hexagonal close-packed Ti, substitutional scandium dopant (ScTi), 1 in 36 by GGA-PBE -> density of states within about 0.4 eV of the Fermi level 1.250 states/eV per atom
(100) ZrTiSiGe surface (space group P2_1/m), 9.7 Å film by PET-OMat-S (machine-learned potential) -> surface energy 1.79 J/m²
Ta3NbS7Se (space group P3m1), neutral sulfur-site vacancy (VS) (site 7 of 7), 36-atom cell by DFT-LDA (remark: doubtful) -> density of states within about 0.4 eV of the Fermi level 0.599 states/eV per atom
(10-10) CoNi2Si6 surface (space group P-3m1), 9.8 Å film by DFT-LDA -> work function 4.94 eV
ZrTiSi2 (space group Pmn21), (100) surface, 7.5 Å film by PET-OMAD-S (machine-learned potential) -> surface energy 2.04 J/m²
Ti2N2O (space group Cmc2_1) by MACE-MPA-0 (machine-learned potential) -> volume 16.9 Å³ per atom
(10-10) TiSiC2 surface (space group P6_3mc), 5.5 Å film by GGA-PBE -> surface energy 1.72 J/m²
Sn8Se3S5 (space group Cm) by MACE-MPA-0 (machine-learned potential) (remark: doubtful: it includes the strain energy of another functional's geometry) -> energy of mixing from SnS and SnSe in the Pnma structure 3.362 meV/atom